Simulation summary

Compound, System, Method, Remark, ΔBE(Hf 4f7/2) vs. the substrate peak [eV]
amorphous HfO2 with 6.7 OH per nm², "Hf atom (in C12H33HfN4; bonded to 4 N, and to 2 O of the surface) of reacted Hf(NEtMe)4 (turned into C12H33HfN4 (with H from the slab, on O)), coverage 0.42 per nm²", PBEsol ΔSCF on r2SCAN+rVV10 geometries, "its lab check passed, but had no case like this; one small patch, and a learned potential made the glass; other products may be lower; less sure for a transition metal in a compound", -0.82